Calculated properties

OsAsP (P2/m) was studied in ensemble Monte Carlo (on r2SCAN's valleys corrected by HSE06), where its fall of the electrons' velocity between the field of its maximum and twice that field equals 16 %, its maximum drift velocity of electrons equals 0.94 10⁷ cm/s, its field at which electrons reach 90% of their maximum velocity equals 75 kV/cm, its electron mobility along the field by Monte Carlo equals 200 cm²/(V s), its mean energy of electrons at 100 kV/cm equals 0.138 eV and its mean velocity of electrons over their first 50 nm at 100 kV/cm equals 0.97 10⁷ cm/s.